{"compound": "Ru(EtCp)2 adsorbed on Ru(10-15)", "method": "rev-vdW-DF2", "d_max(C-H) within the adsorbate [Å]": 1.17}